Calculated properties

| crystal | space group | theory | calculated E$_g$ [eV] |
|---|---|---|---|
| cubic Lu$_3$Au$_3$Sb$_4$ | I$\bar{4}$3d | HSE | 0.97 |
| monoclinic CsFeAlH$_6$ | C2/m | r²SCAN+rVV10 | 2.07 |
| monoclinic Tl$_4$ZnNb$_2$O$_8$ | C2/m | HSE | 3.19 |
| cubic ordered ZnSe$_{0.875}$S$_{0.125}$ | F$\bar{4}$3m | HSE | 2.39 |
| trigonal Lu$_2$MgAu$_2$Se$_5$ | P3m1 | HSEsol | 2.52 |
| monoclinic CuAl$_2$GeSiAs$_5$ | C2 | HSE | 1.34 |
| aluminogermanate sodalite Na$_4$Al$_3$Ge$_3$O$_{12}$Br | - | HSE | 5.47 |
| triclinic ScAsS$_4$ | P$\bar{1}$ | G0W0 with spin-orbit coupling | 3.11 |